near-interfacial V_O defect with one S atom added, a-Al2O3 on a-InGaZn4O7, 0.2 Å into the amorphous Al2O3 from interface 1 by HISS (remark: one site in one model; a nearby site is lower; a lower state of another sort isn't counted; a lower structure may be missing; not checked against measurements) → passivation reaction energy (negative if exothermic) exchanging atoms with orthorhombic S8 (Fermi level at mid-gap of amorphous InGaZn4O7) 0.27 eV, passivation reaction energy (negative if exothermic) from H2S, releasing H2, Fermi level at mid-gap of amorphous InGaZn4O7 0.76 eV
an O vacancy with added S near the interface of amorphous Al2O3 on amorphous InGa3Zn2O8, 0.7 Å into the amorphous Al2O3 from interface 1 by HSE06 (remark: one site in one model; a lower structure may be missing; includes a wider rearrangement of the stack; an unsure charge correction; its depth differs with its charge; not checked against measurements) → passivation reaction energy (negative if exothermic) exchanging atoms with orthorhombic S8 (Fermi level at mid-gap of amorphous InGa3Zn2O8) -0.19 eV, passivation reaction energy (negative if exothermic) from H2S, releasing H2, Fermi level at mid-gap of amorphous InGa3Zn2O8 0.24 eV
near-interfacial V_O defect with one S atom added, a-Al2O3 on a-InGaZnO4, 0.7 Å into the amorphous InGaZnO4 from interface 2 by HISS (remark: one site in one model; a lower structure may be missing; includes a wider rearrangement of the stack; an unsure charge correction; not checked against measurements) → passivation reaction energy (negative if exothermic) exchanging atoms with orthorhombic S8 (Fermi level at mid-gap of amorphous InGaZnO4) -1.31 eV, passivation reaction energy (negative if exothermic) from H2S, releasing H2, Fermi level at mid-gap of amorphous InGaZnO4 -0.82 eV
an O vacancy with added S near the interface of amorphous HfO2 on amorphous In2O3, 2.0 Å into the amorphous HfO2 from interface 1 by r2SCAN (remark: one site in one model; a lower structure may be missing; not checked against measurements) → passivation reaction energy (negative if exothermic) exchanging atoms with orthorhombic S8 (Fermi level at mid-gap of amorphous In2O3) -0.96 eV, passivation reaction energy (negative if exothermic) from H2S, releasing H2, Fermi level at mid-gap of amorphous In2O3 -0.67 eV